{"compound": "monoclinic ZrO₂(1̄11) hydroxylated to 4.5 bridged OH groups/nm²", "system": "O atom (bonded to C, and to Zr of the surface; accepting an H bond from O) of intact adsorbed HCOOH, coverage 0.75 per nm²", "method": "r2SCAN ΔSCF on r2SCAN+rVV10 geometries", "remark": "its lab check passed, but had no case like this; at best metastable, as a reacted form is lower; a bond of the surface opens", "O 1s BE (vs. E_vac of the adsorbate-free surface, one-point calibration to experiment) [eV]": 535.72, "O 1s chemical shift referenced to the substrate's own O 1s line [eV]": 1.06, "O 1s CLS in the initial-state approximation, relative to the substrate peak [eV]": 0.08, "O 1s final-state shift vs. the substrate line [eV]": 0.98}
{"compound": "low-temperature covellite (CuS)", "system": "r2SCAN structure, axes a < b < c", "method": "LAK + Boltzmann transport with a constant mean free path", "remark": "not checked against measurements", "three-axis-averaged transverse orbital Δρ/ρ(0) at Bℓ = 100 T nm (ℓ the mean free path) [%]": 0.84, "three-axis-averaged transverse orbital Δρ/ρ(0) at Bℓ = 1000 T nm (ℓ the mean free path) [%]": 29, "orbital Δρ∥/ρ0 averaged over three axes at Bℓ = 100 T·nm [%]": 0.59, "orbital Δρ∥/ρ0 averaged over three axes at Bℓ = 1000 T·nm [%]": 6.5}
{"compound": "silicon (100) surface in the 2×1 reconstruction with one hydrogen atom at each end of every dimer", "system": "etch step F2(g) → F (on a further Si and a further Si) + F (on the site's neighbour Si), with the surface's Si-Si parted (the first reaction of F2 near the Si-Si back bond of (*Si)2(*SiH)SiH; biaxially strained by +2%), 1.23 nm² cell", "method": "r2SCAN+rVV10", "vibrational zero-point correction to the product energy with respect to the infinitely separated reactants [eV]": 0.04}
{"compound": "short-circuited CoSi₂(001)/Hf₀.₅Zr₀.₅O₂(001)/CoSi₂(001) capacitor with a ferroelectric Pca2_1 film and Si-terminated electrodes", "system": "10 cation planes thick, ordered alloy, fluorite-type CoSi2 strained to fit the film, abrupt single-domain model, polarization counted from cubic fluorite, planes counted from the interface that the polarization points away from", "method": "r2SCAN+rVV10", "remark": "not checked against measurements; the electrode is strained by up to 5.1%", "avg. cation Bader charge, cation plane no. 7 [e]": 2.67, "avg. cation Bader charge, cation plane no. 8 [e]": 2.67, "avg. cation Bader charge, cation plane no. 9 [e]": 2.66, "avg. cation Bader charge, cation plane no. 10 [e]": 2.30}